Calculated properties

crystal; symmetry; case; method; mean outward displacement of first-shell atoms from the defect site [Å]; largest host-atom relaxation distance [Å]
Ga5 Ti3; Pmmm; neutral vacant gallium site (site 1 of 4), cell size N_atoms = 32; DFT-r2SCAN; -0.049; 0.137